First-principles data

formula & case & method & remark & base-10 logarithm of the equilibrium fractional coverage of the intact adsorbate at 250 °C, without reactions \\
\hline
amorphous HfO2 with 6.7 OH per nm² & acetone adsorbed, 1.19 nm² cell, gas at 10 Pa & transition-state theory on r²SCAN+rVV10 & not checked against measurements; one patch of a glass that a learned potential made & -3.5 \\